DFT results

Calculations on Rb3Mn2Br2Cl5 (space group I4/mmm) with r²SCAN+U+rVV10 yield a net moment of 0.00 μB per atom.
Calculations on CrO4S (space group Cmcm) with r²SCAN+U yield a net moment of 0.00 μB per atom.
Calculations on C18H12AuS12 (space group P-1) with r²SCAN+rVV10 yield a net moment of 0.01 μB per atom.
Calculations on GeNSr3 (space group Pm-3m) with r²SCAN+rVV10 yield a net moment of 0.11 μB per atom.
With DFT-r2SCAN, we obtain for Ir4PtTi5 (space group P4/mmm) a net moment of 0.00 μB per atom.
With r²SCAN+U, we obtain for Fe3NaO5 (space group Pnnm) a net moment of 0.00 μB per atom.
With DFT-r2SCAN, we obtain for Sn2Ti8V (space group Immm) a net moment of 0.00 μB per atom.
Calculations on Fe2HfSb (space group Fm-3m) with DFT-r2SCAN yield a net moment of 0.00 μB per atom.
With r²SCAN+rVV10, we obtain for C4H10Cl2CuN2O4 (space group C2/c) a net moment of 0.00 μB per atom.
With r²SCAN+U, we obtain for Ca2ZnMnO5 (space group Cmc21) a net moment of 0.33 μB per atom.
With DFT-r2SCAN, we obtain for Ce2Li3Se6Zr (space group C2/m) a net moment of 0.00 μB per atom.
Calculations on MgCrSnCl6 (space group Cc) with r²SCAN+U+rVV10 yield a net moment of 0.44 μB per atom.
Calculations on C12H24Br8Fe2N24Zn (space group P-3) with r²SCAN+rVV10 yield a net moment of 0.00 μB per atom.
Calculations on CaO12Pu3Tl4 (space group Im-3m) with DFT-r2SCAN yield a net moment of 0.30 μB per atom.
With DFT-r2SCAN, we obtain for In2O7Ru2 (space group Fd-3m) a net moment of 0.00 μB per atom.
Calculations on Hf2Mn3Ni (space group R-3m) with DFT-r2SCAN yield a net moment of 1.29 μB per atom.